DFT results

trigonal ordered CdSe₀.₅Te₀.₅ in P3m1 | optB88-vdW (remark: doubtful: the gap is so narrow that the bands may be crossed or inverted) | computed band gap 0.1 eV
cubic Zr₃SnH in Pm3̄m | HSE | computed band gap 0.0 eV
trigonal AgInS₂ in P3m1, in the AgInSe₂ lattice | r²SCAN | computed band gap 0.0 eV [experimental value: unstrained AgInS2 (phase not stated): band gap = 1.87 eV (approximate)]
cubic ScHfMo₄ in F4̄3m | HSE | computed band gap 0.0 eV
cubic BaSrIrNiO₆ in F4̄3m | HSE | computed band gap 1.7 eV
La2RhAu in R3m | r²SCAN | computed band gap 0.0 eV
orthorhombic GeNb₃C₃Sn in Pmm2, (001) biaxial strain, ε = +0.5% | r2SCAN+rVV10 | computed band gap 0.0 eV
trigonal Ca₃Zn₅S₇Se in P3m1 | DD-r2SCANH | computed band gap 3.2 eV